DFT results

| compound | case | functional | remark | VBM depth below vacuum [eV] |
|---|---|---|---|---|
| PbSe (lead selenide) | freestanding sheet, bilayer, 0° twist, Pb atop Se | HSE06@PBE | doubtful | 6.6 |
| Sb₂SeTe₂ | freestanding sheet | LDA | doubtful | 5.0 |